Simulation summary

Q: What does DFT (r2SCAN) give for TaMn3Ni12 in Im-3m?
A: The maximum magnetic moment on an individual atom is 3.64 μB, the magnetic polarization J is 1.06 T, the Fermi-level spin polarization magnitude is 24 % and the ferromagnetic stabilization energy relative to the lowest competing magnetic order is 46 meV per magnetic atom.

Task: estimate the HSE06+D3 result for monoclinic InSb3Se6 in No. 11.
Answer: cell volume per atom 26.3 Å3/atom

Q: What does G₀W₀@r²SCAN, before the exciton give for MgZnSnO4 in Imma?
A: The calculated G0W0 band gap without excitonic effects is 4.63 eV.

Q: What does DFT (r2SCAN) give for the (21-30) surface of Nb5Ge3B in P63/mcm?
A: The surface energy per unit area is 2.13 J m-2.

Q: What does r²SCAN+rVV10 give for tetragonal Tl2Hg5Te8 in No. 119?
A: The total magnetic moment per atom is 0.00 Bohr magnetons per atom.

Q: What does DFT (r2SCAN) give for the (001) surface plane of orthorhombic LaNi2Ga5 in No. 71 (non-spin-polarized)?
A: The work function Φ is 3.68 eV.

Task: estimate the DD-r²SCANH with spin-orbit coupling result for CaBi4O8 in P-1.
Answer: energy by which the lowest direct gap exceeds the band gap with the DD-r2SCANH functional 0.12 eV

Q: What does DFT (r2SCAN) give for rhombohedral CaAl2Sb2O7 in No. 155?
A: The bulk elastic modulus is 68 GPa.

Q: What does a learned potential (on structures that it relaxed and DFT didn't) give for double perovskite Ba2MnMoO6 (ion: Cu, by: interstitial, directions: 1)?
A: The ML-potential diffusion barrier for interstitial copper along the most favourable path is 0.407 eV.

Task: estimate the a learned potential, on a structure that the potential relaxed and DFT didn't result for cubic HfSb in No. 225.
Answer: V_MLIP (MLIP-relaxed geometry, not DFT-relaxed) 23.86 Å3/atom, MLIP formation energy (MLIP-relaxed structure, no DFT relaxation) -0.489 eV atom⁻¹ and energy relative to competing phases from a machine-learning potential, on a geometry optimized with the potential but not with DFT 232 meV/atom

Q: What does r²SCAN+rVV10, against HSE06's band edges give for a K monovacancy in tetragonal K4SeCl2 in No. 141?
A: The acceptor transition level relative to the valence band maximum is 1.46 eV and the deepest defect transition level, from the nearer of the VBM and CBM is 1.46 eV.

Task: estimate the DFT (r2SCAN) result for orthorhombic MgTi2N3 in No. 62.
Answer: theoretical density 4.70 g/cm³, formation energy with respect to competing phases 7 meV/atom, atomization energy per atom 5.93 eV atom⁻¹ and electronic DOS g(EF) 0.21 per eV per atom

Task: estimate the DFT (r2SCAN) result for Gd2Tl3Sn3 in Pmmm.
Answer: maximum magnetic moment on an individual atom 7.17 μB, magnetic polarization J 0.00 T, Fermi-level spin polarization magnitude 0.00 % and ferromagnetic stabilization energy relative to the lowest competing magnetic order -29 meV per magnetic atom

Q: What does DFT (r2SCAN) give for the (10-11) surface plane of hexagonal Mg14ZnAl in No. 187?
A: The surface energy per unit area is 0.71 J m-2.

Task: estimate the HSEsol result for CaMg3Cd12Te16 in I-43m.
Answer: cell volume per atom 34.3 Å3/atom

Q: What does DFT (r2SCAN) give for tetragonal Zr4ON in No. 109?
A: The theoretical density is 6.81 g/cm³, the formation energy with respect to competing phases is 20 meV/atom, the atomization energy per atom is 6.72 eV atom⁻¹ and the electronic DOS g(EF) is 0.40 per eV per atom.